DFT-PBEsol predicts that monoclinic As3 Ga7 N2 P2 (Cm) has a computed smallest direct gap of 0.275 eV.
DFT (LDA) gives Ru2Co5Ni (I4/mmm) a volume per atom of 10.7 A^3/atom.
TPSS predicts that orthorhombic Ag1 K1 O2 (Pmmm) has a harmonic mean of the directional hole effective masses of 1.728 m₀.
DFT-PBEsol predicts that orthorhombic Cr2 Hf3 In3 (Immm) (remark: not the ground state) has a volume per atom of 18.7 A^3/atom.
r2SCAN+rVV10 predicts that SnBr2 (Pnma) (remark: doubtful) has a harmonic mean of the directional hole effective masses of 0.826 m₀.
DFT (r2SCAN) gives orthorhombic Ga1 Ge2 Ni8 (Immm) a B0 of 190 GPa.
DFT (r2SCAN) predicts that rhombohedral Ni3 Pd1 Sc4 (R-3m) (-3% biaxial strain in the (0001) plane) has a computed VBM–CBM gap of 0.00 eV.
DFT (r2SCAN) gives rutile VO2 (P42/mnm) (-2.25% uniaxial strain along [110]) an average lateral strain of 0.360 %.
DFT (r2SCAN) gives Y3Si7 (Cmmm) a mass density of 4.022 g cm⁻³, a mean NN distance of 2.717 Å, a lattice parameter a of 3.859 Å, a b lattice parameter of 25.26 Å, a c-axis length of 3.925 Å and a mean first-shell distance at the Si site of 2.859 Å.
MS-B86bl predicts that tetragonal As2 Ba1 Mn2 O1 (P4/mmm) (spins up-up-down) has an electronic density of states near the Fermi level (within about 0.4 eV) of 0.448 states/eV per atom, a spin polarisation in the vicinity of the Fermi level of -3.71 %, a maximum local spin moment of 3.477 μB and a ΔE vs. the calculation with initially parallel spins of 5.829 meV per Mn atom.
EAM (force field) predicts that Au2Ag3 (R-3m) has a softest optical mode frequency at q = 0 (negative if unstable) of 32.22 cm^-1.
rMS-RPBEl gives monoclinic Rb4 Se1 Te3 (Pm) (-3% biaxial strain in the (001) plane) a harmonic mean of the directional hole effective masses of 0.694 m₀.
SCAN0 gives C10H6Ga2F4N4 (C2/m) a computed VBM–CBM gap of 5.84 eV.
rev-vdW-DF2 predicts that HfZrSe2Te2 (P-3m1) (+1% biaxial strain in the (0001) plane) has an electronic density of states near the Fermi level (within about 0.4 eV) of 0.262 states/eV per atom, an E(ε) − E(0) of 1.722 meV/atom and a direction-averaged in-plane stress σip (positive for tension) of 0.976 GPa.
hybrid DFT (HSE06) gives cubic Cd1 Li1 Pt1 V1 (F-43m) a volume per atom of 14.9 A^3/atom.
vdW-DF3-opt1 gives HfTe2I2 (P-1) (remark: doubtful: it includes the strain energy of another functional's geometry) a ΔEf of -0.85 eV atom⁻¹.
BLYP gives rhombohedral As1 Ga3 In1 Sb3 (R3m) a computed VBM–CBM gap of 0.00 eV.
hybrid DFT (HSE06) gives CsKGe2As2 (P3m1) an electron effective mass of 0.13 m₀.
DFT-PBEsol gives trigonal Co3 Ti2 Zn1 (P-3m1) a volume per atom of 12.0 A^3/atom.
DFT (r2SCAN) predicts that tetragonal Pd1 Sr5 (P4/mmm) has a computed VBM–CBM gap of 0.00 eV.
r2SCAN+D3(BJ) gives monoclinic C2H8MgN2O4S2 (P21/c) (at 8 GPa) (remark: doubtful) a harmonic mean of the directional hole effective masses of 3.213 m₀.
DFT (r2SCAN) predicts that monoclinic Ca2 O8 Ru3 (C2/m) (remark: doubtful) has a ΔEf of -1.81 eV atom⁻¹.
hybrid DFT (HSE06) predicts that trigonal Cd1 Mg2 S4 Zn1 (P3m1) (+1.2% biaxial strain in the (0001) plane) has a volume per atom of 23.0 A^3/atom.
TM predicts that orthorhombic Mo1 N5 Nb3 Zr1 (Imm2) has an electronic density of states near the Fermi level (within about 0.2 eV) of 0.335 states/eV per atom.
r2SCAN+D3(BJ) predicts that orthorhombic C5H3I2N (Fmm2) (at 3 GPa) has a harmonic mean of the directional hole effective masses of 0.759 m₀.
hybrid DFT (HSE06) gives trigonal Al3 As6 Ga2 In1 (P3m1) (remark: doubtful: the cell may not be fully relaxed) a volume per atom of 23.6 A^3/atom.
DFT (r2SCAN) gives Cd6HgTe7 (R3m) a ΔEf of -0.51 eV atom⁻¹.
DFT (r2SCAN) predicts that orthorhombic B3 Mo1 V1 (Cmcm) has a volume per atom of 8.8 A^3/atom.
hybrid DFT (HSE06) gives monoclinic Ca2 Mo1 O5 (C2) (-2.25% biaxial strain in the (001) plane) a computed smallest direct gap of 4.608 eV, an E(ε) − E(0) of 6.469 meV/atom and a direction-averaged in-plane stress σip (positive for tension) of -2.821 GPa.
DFT-PBEsol predicts that orthorhombic Cu1 La2 N3 (Immm) (remark: doubtful) has a spin polarisation in the vicinity of the Fermi level of -19.32 %.
mBEEF gives trigonal Al2 Ir3 Mn1 (P-3m1) a net spin moment of 0.70 Bohr magnetons per atom.
AM05 predicts that BaLa2PdO5 (P4/mbm) (remark: doubtful) has an electron effective mass of 3.49 m₀.